r2SCAN+rVV10 with HSE06 band edges gives the Cmcm FeAl6(100)/Pnma YF3(010) contact (remark: this method failed a lab check: a barrier's change between two metals on one substrate) an electron barrier of 2.39 eV and a hole barrier of 7.92 eV.
r2SCAN with HSE06 band edges predicts that the interface between RhIn and GaP(001) (remark: this method failed its lab check) has an electron barrier of 1.32 eV and a hole barrier of 0.91 eV.
r2SCAN+rVV10 with HSE06 band edges gives the Ccce AuSn4(110)/I-42m Zr3GeO8(101) contact (remark: this method failed a lab check: a barrier's change between two metals on one substrate) an electron barrier of 1.80 eV and a hole barrier of 3.92 eV.
r2SCAN with HSE06 band edges predicts that the interface between PtGe and Ge(110) has an electron barrier of 0.68 eV and a hole barrier of -0.03 eV.
r2SCAN+rVV10 with HSE06 band edges predicts that the P63/mmc La(0001)/Fm-3m LaN(100) contact (remark: this method failed a lab check: a barrier's change between two metals on one substrate) has an electron barrier of -0.58 eV and a hole barrier of 1.22 eV.
r2SCAN with HSE06 band edges predicts that the interface between Ti2N and AlN(0001) (remark: this method failed its lab check) has an electron barrier of 2.46 eV and a hole barrier of 3.15 eV.
r2SCAN with HSE06 band edges gives ScAg on AlN(0001) (remark: this method failed its lab check) an electron barrier of 3.14 eV and a hole barrier of 2.47 eV.
r2SCAN+rVV10 with HSE06 band edges gives Be(0001)/β-silicon nitride-structured Si3N4(10−10) an electron barrier of 3.84 eV.